Simulation summary

| crystal | case | method | mean nearest-neighbour distance [Å] | distance between the top and bottom atomic planes of the slab [Å] | shortest nearest-neighbor distance [Å] |
|---|---|---|---|---|---|
| (101) alpha-cristobalite GeO2 surface | 4.1 Å slab | HSE06 hybrid DFT | 1.756 | 2.493 | 1.741 |